{"formula": "Ti2CoB2", "sg": "Cmmm, orthorhombic", "xc": "DFT (r2SCAN)", "largest site-resolved magnetic moment [Bohr magnetons]": 1.36, "magnetisation μ_0M [T]": 0.24, "absolute value of the spin polarization at E_F [%]": 52, "energy of the lowest non-ferromagnetic order relative to the ferromagnetic state [meV per magnetic atom]": 11}
{"formula": "LaScHfO5", "sg": "C2/c, monoclinic", "xc": "DFT-PBE", "formation energy [eV/atom]": -3.41}
{"formula": "Na2MnFeH6", "sg": "R3m, rhombohedral", "xc": "DFT-PBE", "formation energy [eV/atom]": -0.02}
{"formula": "La2ScNbO7", "sg": "Imma, orthorhombic", "xc": "DFT (r2SCAN)", "theoretical band gap E_g [eV]": 3.27}
{"formula": "spinel Mn ferrite", "sg": "Fd-3m, cubic", "case": "start: HSE06", "xc": "spin-polarised G0W0@HSE06 (with PBE+U's spin-orbit coupling added)", "fundamental gap from one-shot GW on top of HSE06 including spin–orbit effects [eV]": 2.28, "conduction-band-edge exchange splitting ΔE_ex (G₀W₀/HSE06 + SOC) [eV]": 2.12, "energy of the lowest unoccupied d state above the CBM (G0W0 on HSE06, with SOC) [eV]": 0.00}
{"formula": "BaPbMn2O6", "sg": "P6_3/mmc, hexagonal", "xc": "DFT (r2SCAN)", "largest site-resolved magnetic moment [Bohr magnetons]": 2.41, "magnetisation μ_0M [T]": 0.00, "energy of the lowest non-ferromagnetic order relative to the ferromagnetic state [meV per magnetic atom]": -86}
{"formula": "SrMg3GeN4", "sg": "Cm, monoclinic", "xc": "DFT (r2SCAN)", "volume [Å³ per atom]": 13.1}
{"formula": "RbBeP", "sg": "Cmce", "xc": "r2SCAN+rVV10", "formation energy [eV/atom]": -0.54}
{"formula": "rhombohedral GaMo4Se8", "xc": "DFT-PBE", "largest site-resolved magnetic moment [Bohr magnetons]": 0.19, "magnetisation μ_0M [T]": 0.04, "energy of the lowest non-ferromagnetic order relative to the ferromagnetic state [meV per magnetic atom]": 1}
{"formula": "Gd3CTeBr2", "sg": "I4_122, tetragonal", "xc": "r2SCAN+rVV10", "volume [Å³ per atom]": 25.7}
{"formula": "NaOsTeO6", "sg": "P2/c", "xc": "r2SCAN+rVV10", "density ρ [g cm⁻³]": 6.27, "crystal binding energy relative to isolated atoms [eV/atom]": 4.55}
{"formula": "HeNiO2", "sg": "R-3m, rhombohedral", "xc": "r2SCAN+rVV10", "modulus of rigidity [GPa]": 28, "elastic modulus [GPa]": 68}
{"formula": "Sc2Ni3Ge", "sg": "P6_3/mmc, hexagonal", "xc": "DFT (r2SCAN)", "density ρ [g cm⁻³]": 6.68, "energy relative to competing phases [meV per atom]": 9, "crystal binding energy relative to isolated atoms [eV/atom]": 4.98, "DOS at E_F [per eV per atom]": 0.46}
{"formula": "MgRu2Si2", "sg": "I4/mmm, tetragonal", "xc": "DFT (r2SCAN)", "formation energy [eV/atom]": -0.54}
{"formula": "RbMn4SbP2", "sg": "P4mm, tetragonal", "xc": "r2SCAN+rVV10", "density ρ [g cm⁻³]": 4.64, "energy relative to competing phases [meV per atom]": 51, "crystal binding energy relative to isolated atoms [eV/atom]": 3.60, "DOS at E_F [per eV per atom]": 0.10}
{"formula": "potassium yttrium carbonate", "sg": "C2/c, monoclinic", "xc": "DFT (r2SCAN)", "theoretical band gap E_g [eV]": 4.89}
{"formula": "RuPSe", "sg": "P2_1/c, monoclinic", "xc": "r2SCAN+rVV10", "volume [Å³ per atom]": 16.4}
{"formula": "Sr3Co2O6", "sg": "Immm", "xc": "DFT (r2SCAN)", "formation energy [eV/atom]": -2.26}
{"formula": "MnV2O5", "sg": "C2/c", "xc": "hybrid DFT (HSE06)", "Heyd–Scuseria–Ernzerhof (HSE06) energy gap E_g [eV]": 1.01}
{"formula": "La2Ni12Zn2Al3", "sg": "R32, rhombohedral", "xc": "DFT (r2SCAN)", "formation energy [eV/atom]": -0.36}
{"formula": "BaAgTeF", "sg": "P4/nmm", "xc": "hybrid DFT (HSE06)", "theoretical minimum direct energy gap [eV]": 2.52}
{"formula": "LuCuSn", "sg": "P63/mmc", "xc": "DFT (r2SCAN)", "density ρ [g cm⁻³]": 9.65, "energy relative to competing phases [meV per atom]": 90, "crystal binding energy relative to isolated atoms [eV/atom]": 4.36, "DOS at E_F [per eV per atom]": 0.32}
{"formula": "bytízite (Cu3SbSe3)", "xc": "r2SCAN+rVV10", "modulus of rigidity [GPa]": 22, "elastic modulus [GPa]": 60}
{"formula": "Ti4N5", "sg": "C2/m, monoclinic", "xc": "DFT (r2SCAN)", "volume [Å³ per atom]": 10.4}